crystal, symmetry, method, "maximum e31,f [C/m²]", "max. harvester FoM e31,f²/ε [GPa]"
Rb3KBa4Ti4Nb4O24, R3m, PBEsol, 16.79, 143.6